First-principles data

HSE06 at r2SCAN's lattice gives the hydrogen-aluminum pair (H(i)–Al(Hf)) in polar orthorhombic hafnium(IV) oxide [Pca21, No. 29] (charge -2, C1 symmetry, local vibrational mode: the 3rd highest of 3) a harmonic vibrational frequency (96-site supercell, single k-point) of 1135 cm⁻¹. PBE0-D3(BJ)//ωB97X-D3(BJ) predicts that the gas-phase oxidative addition of SiH4 to Ni(PF3)3 to form NiH(SiH3)(PF3)3 (remark: the same calculation in ωB97M-V missed its lab check on transition metals' reaction enthalpies; a species has a lower, rearranged form; a species is a high-lying triplet, not what would really form) has a ΔHr(T = 298 K) of 153.3 kJ mol⁻¹.